Simulation summary

DFT (PBEsol) run on Cr₄CP₃ [C2], at 4 GPa finished: V/N = 10.5 Å3/atom
HSE06 hybrid DFT run on tin silicide (Sn₃Si) [I4̄2d] finished: density of states within about 0.2 eV of the Fermi energy = 0.407 states/eV per atom
HSE06 hybrid DFT run on NaLiRaSnSe₄ [I4̄], -1.6% biaxial strain in the (001) plane finished: V/N = 29.0 Å3/atom
GW (G₀W₀@HSE06) run on SbGaCl₆ [C2] finished: calculated band gap = 5.10 eV
PET-OMat-S (machine-learned potential) run on sodium molybdenum fluoride (Na₂MoF₆) [P3̄1m], -0.75% biaxial strain in the (10-10) plane finished: V/N = 14.1 Å3/atom
M06-2X run on Hf₄ZrTiN₄O₆ [Cm] finished: photon energy at which the absorption coefficient reaches 10 μm⁻¹ = 6.763 eV, R(589 nm) = 11.43 %, refractive index at 589 nm = 2.022, imaginary part of the refractive index at 589 nm = 0.000, refractive index at 193 nm = 2.504, imaginary part of the refractive index at 193 nm = 0.000
r2SCAN meta-GGA run on Ti-Mo compound TiMo₃ [R3̄m], +3% biaxial strain in the (11-20) plane, other dimensions held finished: calculated band gap = 0.00 eV
MACE-MPA-0 (machine-learned potential) run on MnZn3Pt12 [Im-3m] finished: modulus of rigidity (Hill average) = 70.24 GPa, Hill-averaged Young's modulus = 189.4 GPa, elastic modulus C11 = 266.5 GPa, elastic modulus C12 = 179.0 GPa, elastic modulus C44 = 96.50 GPa, Hill-averaged Poisson ratio = 0.348